DFT results

Calculations on EuCu4As2 in R-3m with the free ion's multiplets yield a 300 K effective moment of the f-block ion in the free-ion limit of 7.9 Bohr magnetons.